Simulation summary

r2SCAN+rVV10 on rev-vdW-DF2 geometries predicts that an ordered monolayer of the phosphonic acid C4H11O3P (R-PO(OH)2 → RPO3* + H2, R = butyl) on clean Cu(100) (Γ = 3.94 molecules nm⁻², 1/cell) (remark: this kind of calculation missed its lab check; such changes were mostly too negative) has a work function shift relative to the uncoated surface of -0.02 eV.

BEEF-vdW on rev-vdW-DF2 geometries predicts that an ordered monolayer of the sulfonic acid C6H6O3S (R-SO3H → RSO3* + H*, R = phenyl, H* on a surface anion) on clean α-Al2O3(0001) surface (Γ = 5.11 molecules nm⁻², 2/cell) (remark: this kind of calculation missed its lab check; such changes were mostly too negative; includes a rearrangement of the surface) has a coating-induced vacuum level shift without band bending of -2.84 eV.

BEEF-vdW on rev-vdW-DF2 geometries predicts that an ordered monolayer of the phosphonic acid C12H27O3P (R-PO(OH)2 → RPO3H* + H*, R = dodecyl, H* on a surface anion) on bare rutile TiO2(110) (Γ = 3.49 molecules nm⁻², 2/cell) (remark: this kind of calculation missed its lab check; sensitive to the slab's thickness; such changes were mostly too negative; protons moved, so the layer isn't quite the equation's product) has a coating-induced vacuum level shift without band bending of -1.41 eV.

BEEF-vdW on rev-vdW-DF2 geometries predicts that an ordered monolayer of the phosphonic acid C18H39O3P (R-PO(OH)2 → RPO3H* + ½ H2, R = octadecyl) on clean Mo(110) (Γ = 4.09 molecules nm⁻², 2/cell) (remark: this kind of calculation missed its lab check; such changes were mostly too negative) has a work function shift relative to the uncoated surface of -1.85 eV.

BEEF-vdW on rev-vdW-DF2 geometries gives an ordered monolayer of the carboxylic acid C13H26O2 (R-COOH → RCOO* + ½ H2, R = dodecyl) on clean W(110) (Γ = 4.72 molecules nm⁻², 1/cell) (remark: this kind of calculation missed its lab check; such changes were mostly too negative) a work function shift relative to the uncoated surface of -2.10 eV.